formula	space group	system	theory	result
orthorhombic ordered Ge0.5Si0.5O2(010) surface	Cmmm, orthorhombic	6.1-Å-thick slab	LDA	CBM depth below vacuum 5.63 eV
rhombohedral Y3GaO6	R3, rhombohedral	-	PBEsol	static relative permittivity 17.1